the unimolecular decomposition of SbOCl2(g) to SbOCl(g) and Cl(g) was studied in PBE0-D3(BJ)//ωB97X-D3(BJ) (remark: not checked against measurements), where its bond dissociation energy at 0 K equals 1.91 eV. the gas-phase dissociation MgH(OiPr) → MgH + OiPr was studied in ωB97M-V//ωB97X-D3(BJ) (remark: not checked against measurements), where its bond dissociation energy at 0 K equals 4.23 eV. Within PBE0-D3(BJ)//ωB97X-D3(BJ), the unimolecular decomposition of SiCl3(OH)(g) to SiCl2(OH)(g) and Cl(g) (remark: not checked against measurements) is found to have a bond dissociation energy at 0 K of 4.68 eV. Within CCSD(T)//ωB97X-D3(BJ), the gas-phase dissociation Ga(vinyl)2 → Ga(vinyl) + C2H3 (remark: not checked against measurements) is found to have a bond dissociation energy at 0 K of 1.73 eV. Within B2GP-PLYP-D3(BJ)//ωB97X-D3(BJ), the gas-phase dissociation SiF2Cl → SiF2 + Cl (remark: not checked against measurements) is found to have a bond dissociation energy at 0 K of 2.63 eV. the unimolecular decomposition of VBr3(g) to VBr2(g) and Br(g) was studied in B2GP-PLYP-D3(BJ)//ωB97X-D3(BJ) (remark: not checked against measurements; an electronic state is unsure), where its bond dissociation energy at 0 K equals 2.77 eV. the unimolecular decomposition of MoS2(g) to MoS(g) and S(g) was studied in PBE0-D3(BJ)//ωB97X-D3(BJ) (remark: not checked against measurements), where its bond dissociation energy at 0 K equals 4.52 eV. the unimolecular decomposition of SnClI2(g) to SnClI(g) and I(g) was studied in B2GP-PLYP-D3(BJ)//ωB97X-D3(BJ) (remark: not checked against measurements), where its bond dissociation energy at 0 K equals 0.92 eV. Within r2SCAN-D4//ωB97X-D3(BJ), the gas-phase dissociation In(acac)3 → In(acac)2 + acac (acac: acetylacetonato) (remark: not checked against measurements) is found to have a bond dissociation energy at 0 K of 3.77 eV. the unimolecular decomposition of SnH2Cl(g) to SnH2(g) and Cl(g) was studied in ωB97M-V//ωB97X-D3(BJ) (remark: not checked against measurements), where its bond dissociation energy at 0 K equals 2.85 eV. the gas-phase dissociation MoMeF5 → MoF5 + CH3 was studied in ωB97M-V//ωB97X-D3(BJ) (remark: not checked against measurements), where its bond dissociation energy at 0 K equals 0.97 eV. cleavage of the Ir(CO)(NO)–CO bond in gas-phase Ir(CO)2(NO) was studied in r2SCAN-D4//ωB97X-D3(BJ) (remark: not checked against measurements), where its bond dissociation energy at 0 K equals 1.82 eV. the gas-phase dissociation InMe(OtBu) → In(OtBu) + CH3 was studied in PBE0-D3(BJ)//ωB97X-D3(BJ) (remark: not checked against measurements), where its bond dissociation energy at 0 K equals 0.69 eV. the gas-phase dissociation Ti(C5Me5)(OMe)2 → Ti(C5Me5)(OMe) + OCH3 was studied in B2GP-PLYP-D3(BJ)//ωB97X-D3(BJ) (remark: not checked against measurements), where its bond dissociation energy at 0 K equals 4.58 eV. the unimolecular decomposition of CF3COF(g) to CF2CFO(g) and F(g) (parent molecule: trifluoroacetyl fluoride) was studied in CCSD(T)//ωB97X-D3(BJ) (remark: not checked against measurements), where its bond dissociation energy at 0 K equals 5.03 eV. the gas-phase dissociation IrO2(OH)2 → IrO(OH)2 + O was studied in B2GP-PLYP-D3(BJ)//ωB97X-D3(BJ) (remark: not checked against measurements), where its bond dissociation energy at 0 K equals 3.27 eV.